{"compound": "Co46Fe29Ta5B20 metallic glass (at.%)", "method": "r2SCAN", "remark": "a learned potential made the glass", "volumetric mass density [g/cm3]": 8.705, "average coordination number Z": 12.3, "mean bond length ⟨d⟩ [angstrom]": 2.465, "energy of formation from the elements [eV per atom]": -0.00422}
{"compound": "a-(Bi2O3)0.471(PbO)0.529", "method": "r2SCAN with HSE06's shift", "remark": "a learned potential made the glass", "calculated optical gap E_opt from Tauc extrapolation [eV]": 2.94, "refractive index at 633 nm": 2.382}
{"compound": "Fe80Nb8B12 metallic glass (at.%)", "method": "r2SCAN", "remark": "a learned potential made the glass", "volumetric mass density [g/cm3]": 7.598, "average coordination number Z": 12.4, "mean bond length ⟨d⟩ [angstrom]": 2.560, "energy of formation from the elements [eV per atom]": 0.0792}
{"compound": "a-Si0.95Al0.05O0.407N1.046", "method": "r2SCAN", "remark": "a learned potential made the glass", "static relative permittivity": 7.29}
{"compound": "a-(ZrO2)0.595(Bi2O3)0.19(TiO2)0.214", "method": "r2SCAN+rVV10", "remark": "a learned potential made the glass", "volumetric mass density [g/cm3]": 6.314, "Young's modulus (Y) [GPa]": 95.7, "average number of nearest neighbors per cation": 5.94, "mean bond length ⟨d⟩ [angstrom]": 2.149, "energy of formation from the elements [eV per atom]": -2.93}
{"compound": "a-(ZnO)0.5(SiO2)0.3(WO3)0.2", "method": "r2SCAN with HSE06's shift", "remark": "a learned potential made the glass", "calculated optical gap E_opt from Tauc extrapolation [eV]": 4.43, "refractive index at 633 nm": 1.779}
{"compound": "a-Si0.61B0.39O1.099N0.471", "method": "r2SCAN+rVV10", "remark": "a learned potential made the glass", "volumetric mass density [g/cm3]": 2.296, "Young's modulus (Y) [GPa]": 86.4, "average number of nearest neighbors per cation": 3.59, "mean bond length ⟨d⟩ [angstrom]": 1.578, "energy of formation from the elements [eV per atom]": -2.18}
{"compound": "a-As18Se49S33 (at.%)", "method": "r2SCAN with HSE06's shift", "remark": "a learned potential made the glass", "refractive index at 1550 nm": 2.549}
{"compound": "amorphous Ta76La24 oxide", "method": "r2SCAN with HSE06's shift", "remark": "a learned potential made the glass", "calculated optical gap E_opt from Tauc extrapolation [eV]": 4.74, "refractive index at 633 nm": 2.104}
{"compound": "Ca66Ti20Mg14 metallic glass (at.%)", "method": "r2SCAN", "remark": "a learned potential made the glass", "volumetric mass density [g/cm3]": 1.852, "average coordination number Z": 12.2, "mean bond length ⟨d⟩ [angstrom]": 3.641, "energy of formation from the elements [eV per atom]": 0.152}
{"compound": "amorphous As30Ge20Se50", "method": "r2SCAN with HSE06's shift", "remark": "a learned potential made the glass; this method failed a lab check: Tauc gap, between like materials", "calculated optical gap E_opt from Tauc extrapolation [eV]": 1.38}
{"compound": "a-Ge33Te17S50 (at.%)", "method": "r2SCAN with HSE06's shift", "remark": "a learned potential made the glass; this method failed a lab check: Tauc gap, between like materials", "calculated optical gap E_opt from Tauc extrapolation [eV]": 1.43}